Calculated properties

Crystal  System  Method  Mean Born effective charge of Mg [e]  Mean Born effective charge of Hf [e]  Mean Born effective charge of O [e]
monoclinic HfO2 (P21/c) with Mg on 3.12% of its metal sites, 1.56% of its O sites vacant as charge compensation and an extra 1.56% vacant without it  zero stress, one Hf31MgO62 special quasirandom structure (SQS)  r2SCAN+rVV10  2.34  5.05  -2.56